r²SCAN+D3(BJ) run on Sc3C2 in P-3m1, no. 164 finished: electronic DOS in a window of about ±0.4 eV centered on the Fermi energy = 0.372 states/eV per atom